Relaxed structures from a DFT study of C on Al's site next to Mg on Al's site in Al2O3 (R-3c)

They can include metastable forms, forms that only their symmetry keeps from distorting, and reference structures, such as a clean host or a free molecule. Many lattices were held, and may come from another functional. Learned potentials proposed many of the starting structures, and made any amorphous part.

A supercell with the defect (74 Al, 1 C, 1 Mg and 114 O atoms, charge +3, net moment 3 μB), relaxed in HSE06:
190
Lattice="4.7596 10.9917 -4.3321 7.1393 -9.6178 -4.3321 -11.8989 -1.374 -4.3321" pbc="T T T"
Al 0.001 -0.031 -11.122
Al 0.03 -2.75 -10.622
Al -2.404 1.396 -10.619
Al 2.381 1.38 -10.59
O -3.135 -5.379 -9.753
O -3.126 -2.869 -9.782
O -0.707 -1.266 -9.792
O -3.317 0.011 -9.786
O 1.466 -0.014 -9.753
O -3.098 5.387 -9.754
O -0.912 -4.086 -9.698
O 1.653 -2.862 -9.745
O 4.032 -1.273 -9.74
O 6.211 -0.004 -9.744
O -0.77 1.255 -9.696
O 4.01 1.255 -9.719
O -3.11 2.861 -9.737
O 1.641 2.865 -9.744
O -0.917 4.121 -9.745
Al -2.374 -1.37 -9.048
Al -4.8 -5.504 -8.909
Al 0.021 -5.534 -8.887
Al 2.41 -1.401 -8.914
Al 7.131 -1.369 -8.925
Al 4.772 2.739 -8.908
Al -4.763 2.783 -8.911
Al 0.009 2.78 -8.88
Al -2.385 6.864 -8.91
Al -2.435 -4.226 -8.473
Al 0.124 0.002 -8.473
Al -4.834 0.089 -8.476
Al -4.762 -8.239 -8.408
Al 2.391 -4.141 -8.438
Al 4.752 0 -8.418
Al 9.511 0.002 -8.423
Al -2.376 4.135 -8.431
Al 2.395 4.105 -8.419
Al -4.749 8.238 -8.43
O -1.537 -2.724 -7.814
O -3.966 -1.443 -7.803
O -1.622 0.036 -7.836
O -3.861 -9.617 -7.559
O -6.404 -8.356 -7.564
O -1.659 -8.363 -7.578
O 0.732 -6.77 -7.572
O -4.028 -6.737 -7.576
O -6.214 -5.478 -7.577
O -1.456 -5.504 -7.579
O 3.316 -5.513 -7.598
O 0.753 -4.271 -7.581
O -4.013 -4.193 -7.551
O 5.478 -4.217 -7.587
O -6.474 -2.656 -7.61
O 3.078 -2.643 -7.577
O 7.847 -2.635 -7.6
O 5.668 -1.37 -7.575
O 10.444 -1.372 -7.584
O -6.428 -0.115 -7.582
O 3.081 -0.124 -7.577
O 7.86 -0.116 -7.584
O 0.736 1.495 -7.583
O 5.488 1.472 -7.561
O 10.247 1.487 -7.583
O 3.306 2.744 -7.572
O -6.207 2.75 -7.607
O -1.442 2.781 -7.571
O 8.066 2.756 -7.594
O -4.015 3.985 -7.568
O 0.741 4.024 -7.58
O 5.492 3.999 -7.577
O -6.414 5.603 -7.574
O -1.641 5.619 -7.597
O 3.124 5.604 -7.575
O -3.846 6.852 -7.589
O 0.95 6.909 -7.635
O -6.404 8.12 -7.605
O -1.703 8.133 -7.572
O -4.051 9.726 -7.576
O 0.868 -1.383 -7.547
O -4.007 1.429 -7.539
Al -4.891 -2.792 -6.777
Al 0.055 -2.83 -6.765
Al 4.739 -2.742 -6.751
Al 9.487 -2.731 -6.789
Al -2.34 1.432 -6.762
Al 7.151 1.383 -6.785
Al 0.007 5.513 -6.754
Al -7.135 -6.862 -6.743
Al -2.37 -6.881 -6.741
Al 2.392 -6.885 -6.738
Al -7.144 1.394 -6.725
Al 2.382 1.379 -6.735
Al -4.756 5.482 -6.745
Al 4.771 5.466 -6.717
Al -2.406 9.636 -6.717
Al 2.368 -9.626 -6.298
Al 0.012 -5.535 -6.256
Al 4.757 -5.481 -6.251
Al 2.365 -1.357 -6.255
Al 7.114 -1.393 -6.288
Al -4.786 2.737 -6.251
Al 4.75 2.745 -6.259
Al -9.522 2.752 -6.255
Al -2.39 6.865 -6.261
Al 7.149 6.866 -6.257
Al -4.737 -5.516 -6.245
Al -7.158 -1.37 -6.248
Al 0.016 2.77 -6.25
Al 2.391 6.866 -6.229
O -2.943 -0.309 -5.635
O -2.962 -2.532 -5.509
O -5.471 -1.618 -5.484
C -2.315 -1.415 -5.536
O -1.008 -1.415 -5.492
O -5.754 1.445 -5.451
O 4.029 -9.74 -5.416
O 1.66 -8.132 -5.412
O 6.402 -8.128 -5.418
O -0.923 -6.876 -5.407
O 3.846 -6.856 -5.412
O -3.083 -5.582 -5.415
O 1.653 -5.603 -5.415
O 6.402 -5.605 -5.402
O -5.412 -4.013 -5.4
O -0.714 -3.987 -5.435
O 4.01 -4.003 -5.425
O -8.066 -2.759 -5.422
O 1.38 -2.708 -5.4
O 6.203 -2.749 -5.415
O -10.254 -1.486 -5.423
O 4.004 -1.487 -5.425
O -7.871 0.104 -5.409
O 1.609 0.113 -5.415
O 6.419 0.09 -5.379
O -10.449 1.378 -5.403
O -0.954 1.357 -5.432
O 3.826 1.367 -5.412
O -3.111 2.522 -5.391
O 1.646 2.637 -5.406
O -7.901 2.66 -5.411
O 6.411 2.651 -5.42
O -5.485 4.235 -5.419
O -0.736 4.233 -5.416
O 4.028 4.234 -5.41
O -3.3 5.48 -5.425
O 1.454 5.5 -5.428
O 6.221 5.507 -5.413
O -0.725 6.762 -5.442
O 4.037 6.757 -5.416
O 1.665 8.342 -5.404
O 6.402 8.356 -5.44
O 3.838 9.621 -5.425
Al 4.75 -8.243 -4.589
Al 2.381 -4.138 -4.572
Al -9.515 0 -4.569
Mg -4.777 -0.011 -4.631
Al 4.72 -0.013 -4.56
Al -2.377 4.135 -4.572
Al 2.377 4.129 -4.569
Al 4.763 8.242 -4.588
Al -2.308 -4.176 -4.521
Al 0.012 0.087 -4.518
Al 2.379 -6.867 -4.097
Al 4.725 -2.762 -4.115
Al -7.122 1.348 -4.083
Al 2.386 1.395 -4.08
Al -0.012 5.497 -4.1
Al 4.758 5.496 -4.086
Al 0.053 -2.82 -4.002
Al -4.859 -2.723 -4.003
Al -2.347 1.474 -3.955
O 3.118 -5.384 -3.25
O -1.616 -2.855 -3.261
O 3.078 -2.861 -3.269
O 0.685 -1.254 -3.292
O -1.482 0.008 -3.281
O 0.936 -4.164 -3.24
O -3.998 -1.33 -3.232
O -6.256 -0.005 -3.195
O 3.277 0.004 -3.25
O -3.973 1.268 -3.219
O 0.719 1.278 -3.24
O -1.61 2.911 -3.232
O 3.105 2.874 -3.244
O 0.926 4.138 -3.246
O 3.11 5.408 -3.237
Al -2.388 -1.382 -2.371
Al 2.369 -1.372 -2.413
Al 0.024 2.776 -2.376
Al -0.003 0.011 -1.893

A supercell with the defect (74 Al, 1 C, 1 Mg and 114 O atoms, charge +3, net moment 1 μB), relaxed in HSE06:
190
Lattice="4.7596 10.9917 -4.3321 7.1393 -9.6178 -4.3321 -11.8989 -1.374 -4.3321" pbc="T T T"
Al 0.001 -0.032 -11.122
Al 0.03 -2.749 -10.623
Al -2.405 1.396 -10.619
Al 2.38 1.379 -10.59
O -3.134 -5.379 -9.752
O -3.126 -2.869 -9.783
O -0.706 -1.265 -9.794
O -3.317 0.011 -9.787
O 1.466 -0.014 -9.753
O -3.099 5.387 -9.754
O -0.911 -4.084 -9.697
O 1.653 -2.862 -9.745
O 4.031 -1.273 -9.74
O 6.21 -0.004 -9.744
O -0.772 1.256 -9.694
O 4.01 1.255 -9.718
O -3.111 2.861 -9.737
O 1.641 2.865 -9.744
O -0.917 4.121 -9.745
Al -2.372 -1.37 -9.049
Al -4.8 -5.504 -8.909
Al 0.021 -5.535 -8.885
Al 2.41 -1.401 -8.914
Al 7.131 -1.369 -8.925
Al 4.772 2.739 -8.908
Al -4.763 2.783 -8.91
Al 0.009 2.78 -8.879
Al -2.385 6.864 -8.91
Al -2.436 -4.226 -8.472
Al 0.125 0.001 -8.473
Al -4.834 0.088 -8.476
Al -4.762 -8.239 -8.408
Al 2.391 -4.141 -8.438
Al 4.752 0 -8.418
Al 9.511 0.002 -8.423
Al -2.377 4.135 -8.431
Al 2.395 4.105 -8.419
Al -4.749 8.237 -8.431
O -1.536 -2.726 -7.817
O -3.966 -1.444 -7.804
O -1.62 0.038 -7.838
O -3.861 -9.617 -7.558
O -6.404 -8.356 -7.563
O -1.659 -8.363 -7.578
O 0.732 -6.771 -7.572
O -4.028 -6.738 -7.576
O -6.214 -5.479 -7.577
O -1.457 -5.504 -7.579
O 3.315 -5.513 -7.598
O 0.754 -4.272 -7.581
O -4.014 -4.194 -7.551
O 5.478 -4.218 -7.587
O -6.474 -2.657 -7.61
O 3.078 -2.644 -7.577
O 7.847 -2.635 -7.6
O 5.668 -1.37 -7.575
O 10.444 -1.373 -7.584
O -6.428 -0.115 -7.581
O 3.081 -0.124 -7.577
O 7.86 -0.117 -7.585
O 0.737 1.495 -7.583
O 5.488 1.472 -7.561
O 10.247 1.487 -7.584
O -6.207 2.75 -7.607
O 3.306 2.744 -7.571
O -1.442 2.781 -7.57
O 8.066 2.756 -7.594
O -4.015 3.985 -7.568
O 0.741 4.025 -7.579
O 5.492 3.999 -7.577
O -6.414 5.603 -7.573
O -1.641 5.619 -7.597
O 3.124 5.604 -7.575
O -3.846 6.852 -7.589
O 0.95 6.909 -7.635
O -6.403 8.12 -7.606
O -1.703 8.133 -7.572
O -4.052 9.726 -7.576
O 0.868 -1.384 -7.547
O -4.007 1.428 -7.539
Al -4.891 -2.792 -6.777
Al 0.054 -2.83 -6.766
Al 4.739 -2.742 -6.751
Al 9.485 -2.731 -6.789
Al -2.34 1.432 -6.762
Al 7.151 1.382 -6.785
Al 0.006 5.513 -6.754
Al -7.135 -6.862 -6.743
Al -2.371 -6.881 -6.741
Al 2.392 -6.886 -6.737
Al -7.144 1.394 -6.725
Al 2.382 1.379 -6.735
Al -4.756 5.482 -6.745
Al 4.771 5.466 -6.717
Al -2.406 9.636 -6.717
Al 2.368 -9.627 -6.298
Al 0.012 -5.535 -6.255
Al 4.757 -5.481 -6.251
Al 2.365 -1.357 -6.254
Al 7.113 -1.393 -6.287
Al -4.786 2.737 -6.251
Al 4.75 2.745 -6.259
Al -9.522 2.753 -6.254
Al -2.39 6.865 -6.261
Al 7.149 6.866 -6.257
Al -4.738 -5.516 -6.245
Al -7.158 -1.371 -6.248
Al 0.016 2.77 -6.249
Al 2.391 6.866 -6.229
O -2.942 -0.309 -5.635
O -2.962 -2.533 -5.51
O -5.471 -1.618 -5.484
C -2.315 -1.415 -5.537
O -1.008 -1.416 -5.492
O -5.754 1.445 -5.45
O 4.029 -9.74 -5.416
O 1.66 -8.132 -5.412
O 6.402 -8.128 -5.418
O -0.923 -6.876 -5.407
O 3.846 -6.856 -5.412
O -3.083 -5.582 -5.415
O 1.653 -5.604 -5.415
O 6.402 -5.606 -5.402
O -5.412 -4.013 -5.4
O -0.714 -3.988 -5.435
O 4.01 -4.003 -5.425
O -8.066 -2.759 -5.422
O 1.38 -2.709 -5.401
O 6.203 -2.749 -5.415
O -10.254 -1.486 -5.423
O 4.004 -1.487 -5.425
O -7.871 0.104 -5.409
O 1.609 0.112 -5.415
O 6.419 0.089 -5.379
O -10.449 1.378 -5.403
O -0.954 1.357 -5.432
O 3.826 1.366 -5.412
O -3.111 2.522 -5.391
O 1.646 2.637 -5.405
O -7.901 2.66 -5.41
O 6.411 2.651 -5.42
O -5.485 4.235 -5.419
O -0.736 4.233 -5.416
O 4.028 4.234 -5.409
O -3.3 5.479 -5.425
O 1.454 5.5 -5.428
O 6.221 5.507 -5.413
O -0.725 6.762 -5.442
O 4.037 6.757 -5.416
O 1.665 8.342 -5.404
O 6.402 8.356 -5.441
O 3.838 9.62 -5.425
Al 4.75 -8.244 -4.589
Al 2.381 -4.138 -4.572
Al -9.515 0 -4.569
Mg -4.777 -0.011 -4.631
Al 4.72 -0.013 -4.56
Al -2.377 4.134 -4.572
Al 2.377 4.129 -4.569
Al 4.763 8.242 -4.588
Al -2.308 -4.176 -4.521
Al 0.012 0.087 -4.518
Al 2.379 -6.867 -4.097
Al 4.725 -2.762 -4.115
Al -7.122 1.347 -4.083
Al 2.386 1.395 -4.08
Al -0.012 5.496 -4.1
Al 4.758 5.496 -4.086
Al 0.053 -2.821 -4.003
Al -4.859 -2.723 -4.003
Al -2.347 1.474 -3.955
O 3.117 -5.384 -3.25
O -1.616 -2.856 -3.261
O 3.078 -2.862 -3.269
O 0.685 -1.254 -3.292
O -1.482 0.008 -3.281
O 0.936 -4.164 -3.24
O -3.998 -1.331 -3.232
O -6.256 -0.005 -3.195
O 3.277 0.004 -3.25
O -3.973 1.268 -3.219
O 0.719 1.278 -3.24
O -1.61 2.911 -3.232
O 3.105 2.874 -3.244
O 0.927 4.138 -3.245
O 3.11 5.408 -3.236
Al -2.389 -1.382 -2.372
Al 2.369 -1.373 -2.413
Al 0.024 2.776 -2.376
Al -0.003 0.011 -1.893
